* Ru(0001) surface reaction between an adsorbed hfac ligand and CH₃OH* that produces H(hfac)* and CH₃O*, Hhfac: hexafluoroacetylacetone (enol), hfac: hexafluoroacetylacetonate: harmonic transition-state theory on optB88-vdW//rev-vdW-DF2 (remark: the same calculation in rev-vdW-DF2 missed its lab check on barriers) log10 of the reverse rate constant in s⁻¹ at 300 °C, per site at unit coverages 11.1